Computed values

[PET-OMAD-S (machine-learned potential)] MgCu2S2 (space group R-3m): formation energy = -0.63 eV/atom
[SevenNet-l3i5 (machine-learned potential)] Sr3BAsO3 (space group P6_3/mmc): formation energy = -2.36 eV/atom
[r2SCAN] Mg3Au4Zn (space group P4/mmm): formation energy = -0.52 eV/atom
[r2SCAN+rVV10] ScAlSi2O7 (space group C2): formation energy = -3.33 eV/atom